Calculated properties

Q: What does GGA-PBEsol give for MgCu2F8 (I422) (remark: doubtful)?
A: The mean electron effective mass is 2.27 electron masses.

Q: What does HSE06+D3(BJ) give for C22H24S4 (P-1) (remark: doubtful: the cell isn't fully relaxed)?
A: The mean electron effective mass is 6.58 electron masses.

Q: What does GGA-PBEsol give for Ag3ZrF7 (R3m)?
A: The mean electron effective mass is 0.64 electron masses.

Q: What does EV93 give for Xe (P63/mmc) (at 4.5 GPa)?
A: The mean electron effective mass is 0.53 electron masses.

Q: What does rev-vdW-DF2 give for In2Te2S3 (C2/m) (remark: doubtful: the gap is so narrow that the bands may be inverted)?
A: The mean electron effective mass is 0.12 electron masses.

Task: estimate the LMBJ result for ordered ZnS0.25Se0.75 (Amm2) (under uniaxial strain of -1% in the [010] direction).
Answer: mean electron effective mass 0.22 electron masses

Task: estimate the HSE06 hybrid DFT result for C4H24Cl2N8NiO8S4 (P-1) (remark: doubtful).
Answer: mean electron effective mass 6.50 electron masses

Task: estimate the DFT-LDA result for NaAg2GaCl6 (R3).
Answer: mean electron effective mass 0.37 electron masses

Q: What does HSE06 hybrid DFT give for Ca3Nb2O8 (R-3m)?
A: The mean electron effective mass is 0.46 electron masses.

Task: estimate the v2-sregTM result for 2H-GaAs.
Answer: mean electron effective mass 0.05 electron masses
In experiments on GaAs (F-43m), the electron mass is 0.07 m_e (band edge).

Q: What does GGA-PBEsol give for AgH2OCl (Pmma) ((001)-plane biaxial strain: +2%, cell clamped out of plane)?
A: The mean electron effective mass is 0.36 electron masses.

Task: estimate the GGA-PBEsol result for Sr5B3O9F (Cm).
Answer: mean electron effective mass 0.50 electron masses

Q: What does r2SCAN meta-GGA give for AuInGeSe2S2 (C2) (under uniaxial strain of +0.8% in the [100] direction)?
A: The mean electron effective mass is 0.16 electron masses.

Task: estimate the HSE06+D3 result for AuC6F5 (Cmcm).
Answer: mean electron effective mass 0.94 electron masses

Task: estimate the HSE06+D3(BJ) result for SnI3F (Pnma) (at 4.5 gigapascals).
Answer: mean electron effective mass 0.34 electron masses

Q: What does GGA-PBEsol give for ordered Ba1.5Sr0.5SnO3 (P-3m1)?
A: The mean electron effective mass is 0.56 electron masses.

Q: What does TASK give for B7Bi3As2Sb2 (R3m)?
A: The mean electron effective mass is 0.17 electron masses.

Q: What does HSE06+D3 give for CBrN (Imm2)?
A: The mean electron effective mass is 0.74 electron masses.

Task: estimate the HSE06 hybrid DFT result for CO2 (P42/mnm).
Answer: mean electron effective mass 0.71 electron masses

Q: What does AM05 give for Ba2NCl (R-3m)?
A: The mean electron effective mass is 0.58 electron masses.

Q: What does SCAN give for LaY4AlO9 (Cm) (remark: doubtful)?
A: The mean electron effective mass is 0.86 electron masses.

Task: estimate the HISS result for C10H6B2F4N4 (C2/m) (at 4 GPa).
Answer: mean electron effective mass 3.17 electron masses

Q: What does HSE12 give for CsLiTlBi (R3m)?
A: The mean electron effective mass is 0.26 electron masses.

Task: estimate the LAK result for ordered In0.2Ga0.6Al0.2Sb (Cm).
Answer: mean electron effective mass 0.04 electron masses

Q: What does GLLB-SC give for MgGeAs2 (I-42d) (at 1 GPa)?
A: The mean electron effective mass is 0.12 electron masses.

Q: What does GGA-PBEsol give for La2YAlO6 (R-3) (remark: doubtful)?
A: The mean electron effective mass is 2.59 electron masses.

Task: estimate the r2SCAN meta-GGA result for a two-dimensional (2D) nanosheet of InGa2TeSe2 (+3% in-plane uniaxial strain perpendicular to the shortest lattice vector).
Answer: mean electron effective mass 0.17 electron masses

Task: estimate the TM result for BeCdSnO4 (I-4).
Answer: mean electron effective mass 0.25 electron masses

Task: estimate the LMBJ result for SrTaH7 (P21/m) (at 6 GPa) (remark: doubtful).
Answer: mean electron effective mass 2.12 electron masses

Q: What does r2SCAN+D3(BJ) give for C12F8N4O2 (C2/m) (remark: doubtful)?
A: The mean electron effective mass is 5.59 electron masses.

Task: estimate the r2SCAN meta-GGA result for SrMg2P2 (I4/mmm) (on the lattice of BaMg2P2).
Answer: mean electron effective mass 0.31 electron masses

Task: estimate the SCAN+rVV10 result for Mg4HgPbSe4Te2 (Cm) (+1.5% biaxial strain in the (010) plane).
Answer: mean electron effective mass 0.25 electron masses